DFT results

Crystal & Symmetry & Case & Method & Result \\
\hline
HfZr$_2$NbN$_4$(11-20) surface & No. 187 & 4.6 Å film & DFT (PBEsol) & surface energy 2.70 J/m2 \\
cesium calcium chloride & No. 65 & Cd on the Ca site (Cd$_{Ca}$), under -1.5% of biaxial strain in the (110) plane (on the ordered crystal's own axes), 1 in 6 & PET-OMat-S (machine-learned potential) & substitution energy 4.03 eV \\
Mg$_2$TiGeO$_6$ & No. 146 & Cu on the Mg site (Cu$_{Mg}$) (site 1 of 2), 1 in 8 & PET-OMat-S (machine-learned potential) & substitution energy 5.09 eV \\
InAlSn2O6 & R3 & neutral In vacancy, 40-atom cell & DFT (PBEsol) & mean outward shift of the defect site's first shell of neighbours 0.118 Å; largest shift of a host atom 0.747 Å \\